DFT results

compound  space group  system  method  calculated minimum direct band gap [eV]  expt.
zinc-blende MgSe  F-43m  at 0.5 GPa  AM05  2.681  MgSe (zinc blende, F-43m) at ambient pressure: band gap 4.05 eV (300 K)